First-principles data

Compound  System  Method  Remark  Result
F/Si(100), coverage 5.1 F nm⁻², adsorbed on the clean p(2×2) buckled-dimer reconstruction  1.18 nm² cell  r²SCAN+rVV10  this method missed its lab check on level shifts  valence band maximum of the slab relative to vacuum -6.32 eV; lowest unoccupied state of the slab, referenced to the vacuum level -5.33 eV
methylated amorphous SiO2 with 2.8 Si-CH3/nm² and 1.4 OH/nm² (model of SiOCH)  full inhibitor layer of ethanol (bound by EtOH → C2H5O* + H*, opening a bond of the surface), 1.45 nm² cell, 3.4 molecules per nm²  r²SCAN+rVV10  one patch of a glass that a learned potential made; sensitive to the site; the slab may have a lower form; this layer may not form  highest occupied level of the slab relative to vacuum -6.73 eV; vacuum-referenced conduction band minimum (CBM) of the slab -1.01 eV
OH-terminated amorphous Al2O3 (7.2 OH nm⁻²)  full inhibitor layer of butylamine (bound by BuNH2 + OH* → C4H10N* + H2O), 1.11 nm² cell, 3.6 molecules per nm²  r²SCAN+rVV10  one patch of a glass that a learned potential made; some protons have moved; the full layer is unfavourable at 200 °C and 100 Pa; the slab has a lower form  highest occupied level of the slab relative to vacuum -5.52 eV; vacuum-referenced conduction band minimum (CBM) of the slab -0.94 eV
NH2/NH-terminated β-Si3N4(0001) (6.0 NH2/nm², 6.0 NH/nm²)  etch step (*N)2SiF2 + HF(g) + MeOH(g) → (*N)SiF3 + *NH + CH3OH(g) (HF breaking the Si-N back bond, with MeOH as the proton's relay; once the site has reacted with 1 HF; the site also has a dative bond to *NH2), 1.50 nm² cell  r²SCAN+rVV10  -  highest occupied level of the slab relative to the vacuum level before reaction -4.59 eV; vacuum-referenced lowest unoccupied eigenvalue of the slab prior to the step -0.72 eV; slab HOMO energy vs. vacuum after reaction, with any gas-phase product removed -4.53 eV; vacuum-referenced energy of the slab's lowest unoccupied state after reaction and desorption of any volatile product -0.58 eV